| compound | symmetry | case | theory | remark | result |
|---|---|---|---|---|---|
| HfIr3 | Pm-3m, #221 | Hf-site Ti (Ti_Hf), 1/8 substitution | DFT (PBE) | - | density of electronic states g(E) within roughly 0.4 eV on either side of the Fermi level 0.722 states/eV per atom |
| ordered WS0.75Te1.25 | Pm, #6 | W-site Ta (Ta_W) (site 3 of 4), dopant: Ta, 25% | DFT-LDA | - | density of electronic states g(E) within roughly 0.4 eV on either side of the Fermi level 0.370 states/eV per atom |
| ditantalum silicide (Ta2Si) | I4/mcm, #140 | Ta-site Nb (Nb_Ta), 1/16 substitution | DFT (PBE) | - | density of electronic states g(E) within roughly 0.4 eV on either side of the Fermi level 0.606 states/eV per atom |
| Nb3Mo3Al2C4 | P-3m1 | - | DFT (PBE) | - | density of electronic states g(E) within roughly 0.4 eV on either side of the Fermi level 0.492 states/eV per atom |
| CoNi3Si4 | Pm, #6 | at a (100) biaxial strain of +2%, indices referred to the ordered structure's axes | DFT (r2SCAN) | - | density of electronic states g(E) within roughly 0.4 eV on either side of the Fermi level 0.277 states/eV per atom |
| Hf2CN | R-3m | Sn substituting for Hf, 12.5% Sn | DFT-LDA | - | density of electronic states g(E) within roughly 0.4 eV on either side of the Fermi level 0.285 states/eV per atom |
| tantalum(IV) sulfide (TaS2) | - | Ta-site Nb (Nb_Ta) in a sheet, dopant: Nb, 14.3% | DFT (PBEsol) | - | density of electronic states g(E) within roughly 0.4 eV on either side of the Fermi level 0.441 states/eV per atom |
| Sn2SiGe3 | P3m1, #156 | - | DFT (r2SCAN) | - | density of electronic states g(E) within roughly 0.4 eV on either side of the Fermi level 0.042 states/eV per atom |
| WMo2Pt6 | C2/m, #12 | neutral Pt monovacancy (V_Pt) (next to 5 Mo and 7 Pt), supercell size: 27 atoms | vdW-DF2 | - | density of electronic states g(E) within roughly 0.4 eV on either side of the Fermi level 0.625 states/eV per atom |
| Ti2IrCo | P4/mmm, #123 | neutral Co monovacancy (V_Co), supercell size: 32 atoms | DFT (r2SCAN) | - | density of electronic states g(E) within roughly 0.4 eV on either side of the Fermi level 0.578 states/eV per atom; spin polarisation in the vicinity of the Fermi level 5.44 %; net spin magnetic moment per cell 2.926 Bohr magnetons; maximum local spin moment 1.661 Bohr magnetons |
| TaSi3C4 | P3m1, #156 | - | DFT (r2SCAN) | - | density of electronic states g(E) within roughly 0.4 eV on either side of the Fermi level 0.202 states/eV per atom |
| TaW | Cmmm | Mo substituting for W, 25% Mo | DFT (PBEsol) | - | density of electronic states g(E) within roughly 0.4 eV on either side of the Fermi level 0.701 states/eV per atom |
| simple cubic germanium | - | substitutional Bi dopant (Bi_Ge), 1/32 substitution | LAK | - | density of electronic states g(E) within roughly 0.4 eV on either side of the Fermi level 0.442 states/eV per atom |
| Hf3Ta3BC5 | P1 | - | DFT (r2SCAN) | - | density of electronic states g(E) within roughly 0.4 eV on either side of the Fermi level 0.244 states/eV per atom |
| HfZrTi2Se8 | P2/m | - | DFT-LDA | - | density of electronic states g(E) within roughly 0.4 eV on either side of the Fermi level 0.255 states/eV per atom |
| Sr3VRuO7 | I4mm | neutral V interstitial, 24-atom cell | DFT (PBE) | doubtful | density of electronic states g(E) within roughly 0.4 eV on either side of the Fermi level 0.489 states/eV per atom; net spin magnetic moment per cell 3.883 Bohr magnetons; maximum local spin moment 1.585 Bohr magnetons |
| ordered PdSe1.5S0.5 | P2_1, #4 | - | DFT-LDA | doubtful | density of electronic states g(E) within roughly 0.4 eV on either side of the Fermi level 0.294 states/eV per atom |
| tetratantalum hafnium pentacarbide (HfTa4C5) | Immm, #71 | neutral Ta monovacancy (V_Ta) (site 1 of 2), supercell size: 30 atoms | DFT (PBE) | - | density of electronic states g(E) within roughly 0.4 eV on either side of the Fermi level 0.256 states/eV per atom |
| GeSi3C3Sn | Cm, #8 | neutral Ge monovacancy (V_Ge), supercell size: 32 atoms | revTPSS | - | density of electronic states g(E) within roughly 0.4 eV on either side of the Fermi level 0.110 states/eV per atom |
| Cu2Au7Zn3 | P-62m, #189 | - | DFT (PBEsol) | - | density of electronic states g(E) within roughly 0.4 eV on either side of the Fermi level 0.312 states/eV per atom |
| CsCl-type TiFe | - | - | DFT (PBEsol) | - | density of electronic states g(E) within roughly 0.4 eV on either side of the Fermi level 0.405 states/eV per atom |
| Fe3Co5 | Amm2, #38 | - | DFT (PBEsol) | - | density of electronic states g(E) within roughly 0.4 eV on either side of the Fermi level 1.298 states/eV per atom; spin polarisation in the vicinity of the Fermi level -33.26 %; maximum local spin moment 2.469 Bohr magnetons |
| ordered Si0.5Ge0.5 | Iba2, #45 | neutral Ge self-interstitial (Ge_i), supercell size: 32 atoms | LAK | - | density of electronic states g(E) within roughly 0.4 eV on either side of the Fermi level 0.179 states/eV per atom |
| FeB-type HfSi | Pnma | neutral Hf interstitial, 32-atom cell | rev-vdW-DF2 | - | density of electronic states g(E) within roughly 0.4 eV on either side of the Fermi level 0.398 states/eV per atom |